Simulation summary

Calculations on the etch step (*Si)2Si(OH)2 + H2O(g) + NH3(g) → (*Si)Si(OH)3 + *SiH + NH3(g) (H2O breaking the Si-Si back bond, with NH3 as the proton's relay; once the site has reacted with 1 H2O) on Si(111) with one H on each top Si atom (1.15 nm^2 surface supercell) with HSE06-D3(BJ)//r2SCAN+rVV10 with a ωB97M-V cluster correction (remark: r2SCAN+rVV10 missed its lab check on barriers; a higher saddle may lie on the way) yield an intrinsic activation energy (relative to the adsorbed reactant) of 1.20 eV, an E_TS relative to the separated reactants of 0.29 eV and a reverse activation energy from the adsorbed products of 1.68 eV.

Calculations on the etch step (*O)SiF3 + H2O(g) → *OH + SiF3(OH)(g) (H2O breaking the last Si-O back bond; once the site has reacted with 2 HF) on SiO₂(101) (α-cristobalite, 4.9 F/nm²) (supercell cross-section 1.63 nm²) with HSE06-D3(BJ)//r2SCAN+rVV10 with a ωB97M-V cluster correction (remark: r2SCAN+rVV10 missed its lab check on barriers) yield an energy barrier from the adsorbed reactants to the transition state of 1.42 eV, an E_TS (relative to separated reactants) of 0.90 eV and a reverse activation energy relative to the adsorbed products of 1.26 eV.

With PBE0-D3(BJ) on r2SCAN+rVV10 geometries, we obtain for the reaction Al-O + H2S → Al-SH + H-O of one molecule with one Al-O bond in amorphous Al2O3 (at one 1.75 Å bond picked as typical, with the attacked Al bonded to 4 O, and the leaving O to 3 Al at angles of 123° and 132° to the bond) (remark: barely checked against measurements; a learned potential made the glass; other bonds change too; probably about 0.2 eV too low, to judge by coupled cluster on molecules; the search is unsure in glasses with a metal; includes the molecule's move from another atom, where it may react more easily; the attacked bond doesn't fully break) a transition-state energy above the molecule's lowest state beside the bond of 1.76 eV.

With RPBE//r2SCAN+rVV10, we obtain for the reaction Ge2H6(g) → GeH3* + GeH3* (dissociative adsorption; GeH3 goes to the Ge adatom and GeH3 to the Ge rest atom) at an adatom and the nearest rest atom (bare Ge and bare Ge) on clean Ge(111)-(2×2) adatom reconstruction (periodic surface cell, 1.66 nm²) (remark: r2SCAN+rVV10 missed its lab check on barriers) an activation barrier from the adsorbed state of 0.86 eV, a TS energy vs. separated reactants of 1.09 eV, a backward reaction barrier of 1.66 eV and an effective energy barrier (largest climb from any state to any later state on the path) of 1.09 eV.

Calculations on the reaction H* + H* → H2(g) (recombinative desorption) at the two atoms of one dimer (Ge-H and Ge-H) on H-passivated Si₀.₇₅Ge₀.₂₅(001)-(2×1) strained to the Si lattice constant (−1.0%) (periodic surface cell, 2.36 nm²) with RPBE//r2SCAN+rVV10 (remark: r2SCAN+rVV10 missed its lab check on barriers; one random arrangement of the alloy) yield a reaction barrier of 2.05 eV and a reverse activation energy from the adsorbed products of 1.06 eV.

With HSE06-D3(BJ)//r2SCAN+rVV10, we obtain for the ligand transfer F* + Hacac → acac* + HF, which hands acac to a top Zr atom (originally bonded to 5 F and 3 O) on fluorinated (-111) surface of monoclinic ZrO₂ with 18.0 F atoms per nm² (1.33 nm^2 surface supercell) (remark: r2SCAN+rVV10 missed its lab check on barriers; the barrier may be largely the molecule's release from another site; the starting site has a lower form; the surface is metastable, as it has a lower form) an intrinsic activation energy (relative to the adsorbed reactant) of 1.07 eV and an E_TS relative to the separated reactants of -0.32 eV.

Calculations on the reaction Cl* + H* → HCl(g) (recombinative desorption) at neighbouring atoms of two dimers in one row (Ge-Cl and Ge-H) on Si(001) 2×1 surface without co-adsorbates (periodic surface cell, 2.36 nm²) with r2SCAN+rVV10 (remark: this method missed its lab check on barriers; a state with two lone dangling bonds may have a lower, spin-polarized form) yield a reaction barrier of 1.44 eV, a reverse activation energy from the adsorbed products of 0.00 eV and an E_a,overall incl. desorption (largest energy increase from any state to a later one) of 1.86 eV.

Calculations on the reaction N-H* + Zr(NMe2)4 → N-Zr(NMe2)3* + HNMe2 (Zr(NMe2)4 = tetrakis(dimethylamido)zirconium) on amorphous Si3N4 with 4.3 NH2 and 4.3 NH per nm² (1.16 nm² cell) with optB88-vdW//r2SCAN+rVV10 (remark: r2SCAN+rVV10 missed its lab check on barriers; crowded by its periodic images; its edge-sharing tetrahedra may be unusually reactive; one patch of a glass that a learned potential made; the slab has a lower form) yield an E_a from the adsorbed state of 0.35 eV and an apparent activation energy relative to the separated reactants of -0.98 eV.

With HSE06-D3(BJ)//r2SCAN+rVV10, we obtain for the reaction MoO2Cl2 → MoO2Cl* + Cl* (dissociative adsorption) on bare monoclinic WO3(001) (1.08 nm² cell) (remark: r2SCAN+rVV10 missed its lab check on barriers) an activation barrier from the adsorbed state of 0.50 eV, a TS energy vs. separated reactants of -0.53 eV, a backward reaction barrier of 0.03 eV and an effective energy barrier (largest climb from any state to any later state on the path) of 0.50 eV.

With optB88-vdW//r2SCAN+rVV10, we obtain for the reaction C6H18NSi2* + H2 → SiMe3(NHSiMe3) + H* at a full inhibitor layer of hexamethyldisilazane (bound by SiMe3(NHSiMe3) → Si2C6H18N* + ½ H2; 1.7 per nm²) on TiN (100), bare (simulation cell cross-section 1.78 nm²) (remark: r2SCAN+rVV10 missed its lab check on layers' densities and losses) an E_a from the adsorbed state of 0.54 eV, an apparent activation energy relative to the separated reactants of 0.46 eV, a reaction energy to the adsorbed products, relative to the separated reactants of -0.03 eV, an overall reaction energy, separated reactants to separated products of 1.64 eV and a desorption energy E_des of the gas-phase product of 1.67 eV.

Calculations on the reaction OH* + EtSH → SEt* + H2O (surface group's replacement) on hydroxylated bixbyite Y₂O₃(111) with 3.1 bridging OH/nm² (periodic surface cell, 1.94 nm²) with rev-vdW-DF2//r2SCAN+rVV10 (remark: not checked against measurements; the product isn't quite the equation's; the saddle may be that of another motion) yield an activation barrier from the adsorbed state of 0.14 eV, a TS energy vs. separated reactants of -0.60 eV, a reverse activation energy from the adsorbed products of 0.12 eV and an E_a,overall incl. desorption (largest energy increase from any state to a later one) of 0.56 eV.

With r2SCAN+rVV10, we obtain for the etch step *Al + *OH + HCl(g) → *Al-Cl + H2O(g) (HCl turning OH into H2O) on AlN(10-10) with each topmost Al capped by one OH and each topmost N by one H (supercell cross-section 0.93 nm²) (remark: not checked against measurements; a higher saddle may lie on the way; the saddle covers only a later part of the step; the surface is metastable, as it has a lower form) a ΔE‡ relative to the initial state of the path of 0.63 eV and an E_TS (relative to separated reactants) of -0.13 eV.

With RPBE//r2SCAN+rVV10, we obtain for the etch step HCl(g) → Cl (on 4 Cu) + H (on 2 Cu) (HCl breaking its H-Cl bond) on clean (100) surface of copper (1.01 nm^2 surface supercell) (remark: not checked against measurements; a lower path may exist) an intrinsic activation energy (relative to the adsorbed reactant) of 0.20 eV, an E_TS relative to the separated reactants of 0.36 eV, a backward reaction barrier of 1.15 eV and an overall activation barrier (maximum energy increase from any state to a subsequent one) of 0.36 eV.

With RPBE//r2SCAN+rVV10, we obtain for the etch step *Mo + *Cl → MoCl(g) (the Mo is an adatom, and takes Cl from the terrace) on Mo(110) bearing 0.9 terrace Cl per nm² (1.12 nm^2 surface supercell) (remark: not checked against measurements; a higher saddle may lie on the way) an activation energy E_a of 0.56 eV and a reverse activation energy from the adsorbed products of 0.03 eV.

Calculations on the reaction CH3* + H* → CH4(g) (recombinative desorption) at two neighbouring top atoms (Ga-CH3 and Ga-H) on otherwise H-covered Al0.25Ga0.75N(0001) (H on three top atoms in four, 1.04 nm² cell) with r2SCAN+rVV10 (remark: this method missed its lab check on barriers; one random arrangement of the alloy) yield a reaction barrier of 2.50 eV and a reverse activation energy from the adsorbed products of 0.48 eV.

Calculations on the reaction Ga-O + H2 → Ga-H + H-O of one molecule with one Ga-O bond in amorphous phase of InGaZnO₄ (at the bond with the lowest-energy activated complex found) with r2SCAN on r2SCAN+rVV10 geometries (remark: barely checked against measurements; a learned potential made the glass; probably about 0.2 eV too low, to judge by coupled cluster on molecules; the search is unsure in glasses with a metal; reducing the cations instead may be far more favourable; the attacked bond doesn't fully break; includes the molecule's move from another atom, where it may react more easily) yield a transition-state energy above the molecule's lowest state beside the bond of 0.12 eV.

With r2SCAN+rVV10, we obtain for the reaction O-H* + GaEt3 → O-GaEt2* + C2H6 (first ligand exchange) on monoclinic HfO₂(-111) with hydroxyl coverages of 2.3 OH/nm² (terminal) and 2.3 OH/nm² (bridging) (periodic surface cell, 1.31 nm²) (remark: this method missed its lab check on barriers; a higher saddle may lie on the way; other bonds change too) an activation barrier from the adsorbed state of 0.78 eV, a TS energy vs. separated reactants of -0.84 eV and a reverse activation energy from the adsorbed products of 0.90 eV.

Calculations on the reaction Mg(C5H5)2(g) + H* → MgC5H5* + C5H6(g) (exchange with a surface group; the molecule's C atom bonds to the surface group's H atom, and the rest of the molecule stays on the surface) at a surface N adatom on GaN(0001)-2×2, N adatom structure, H-covered (periodic surface cell, 1.05 nm²) with RPBE//r2SCAN+rVV10 (remark: not checked against measurements; the saddle covers only part of the step) yield an activation barrier from the adsorbed state of 1.30 eV, a TS energy vs. separated reactants of 1.94 eV, a reverse barrier (from the adsorbed state) of 0.51 eV and an E_a,overall incl. desorption (largest energy increase from any state to a later one) of 1.94 eV.

Calculations on the reaction OctSH → C8H17S* + H* (by S-H scission; OctSH = 1-octanethiol) on clean tungsten (110) surface (simulation cell cross-section 1.48 nm²) with rev-vdW-DF2//r2SCAN+rVV10 (remark: r2SCAN+rVV10 missed its lab check on barriers; crowded by its periodic images) yield an E_a from the adsorbed state of 0.24 eV and an apparent activation energy relative to the separated reactants of -2.02 eV.

With rev-vdW-DF2//r2SCAN+rVV10, we obtain for the reaction Cl* + H* → HCl(g) (recombinative desorption) at neighbouring atoms of two dimers in one row (Si-Cl and Si-H) on Si(001)-(2×1):H with one Sn atom immediately below the reaction site, which is itself not part of the H coverage (periodic surface cell, 2.36 nm²) (remark: r2SCAN+rVV10 missed its lab check on barriers; a lower path may exist) a reaction barrier of 2.72 eV, a reverse activation energy from the adsorbed products of -0.08 eV and an E_a,overall incl. desorption (largest energy increase from any state to a later one) of 3.08 eV.

With r2SCAN+rVV10, we obtain for the etch step HBr(g) → Br (on 3 Re) + H (on 3 Re) (HBr breaking its H-Br bond) on bare Re(0001) (1.05 nm² cell) (remark: not checked against measurements; no saddle was found) an activation barrier from the start of the path of 0.00 eV.

Calculations on the reaction O-H* + SiMe3(NMe2) → O-SiMe3* + HNMe2 (SiMe3(NMe2) = (dimethylamino)trimethylsilane) on hexagonal La₂O₃(0001) surface with a hydroxyl density of 10.0 OH/nm² (simulation cell cross-section 1.20 nm²) with rev-vdW-DF2//r2SCAN+rVV10 (remark: r2SCAN+rVV10 missed its lab check on barriers; the slab has a lower form; the surface has many forms, and lower ones may exist) yield an E_a from the adsorbed state of 1.07 eV and an apparent activation energy relative to the separated reactants of 0.40 eV.

Calculations on the reaction C5H13O2Si* + H* → C3H8 + C2H6O2Si* at a full inhibitor layer of trimethoxy(propyl)silane (bound by Si(nPr)(OMe)3 + H* → SiC5H13O2* + CH4O; 1.6 per nm²) on amorphous Ta₂O₅ surface with an OH density of 4.7 nm⁻² (simulation cell cross-section 1.27 nm²) with r2SCAN+rVV10 (remark: this method missed its lab check on layers' densities and losses; one patch of a glass that a learned potential made; the slab has a lower form) yield an activation energy barrier of 1.87 eV and a reaction energy including product desorption of 0.45 eV.

Calculations on the reaction MoO2Cl2 → MoOCl2* + O* (dissociative adsorption) on bare Pt(111) (1.07 nm² cell) with RPBE//r2SCAN+rVV10 (remark: r2SCAN+rVV10 missed its lab check on barriers; its electronic state is in doubt; other bonds change too) yield an E_a (relative to the path's starting point) of 1.07 eV, a TS energy vs. separated reactants of 1.53 eV, a backward reaction barrier of 0.37 eV and an effective energy barrier (largest climb from any state to any later state on the path) of 1.53 eV.

Calculations on the reaction N2(g) → N2* (addition to dangling bonds; one N atom bonds to each site) at two neighbouring atoms of a step's edge (bare Si and bare Si) on otherwise H-covered 4H-SiC(000-1) with bilayer steps (2.62 nm² cell) with HSE06-D3(BJ)//r2SCAN+rVV10 (remark: r2SCAN+rVV10 missed its lab check on barriers; a spin crossing wasn't calculated; its electronic state is in doubt) yield an activation barrier from the adsorbed state of 0.23 eV, a backward reaction barrier of 0.70 eV and an effective energy barrier (largest climb from any state to any later state on the path) of 0.23 eV.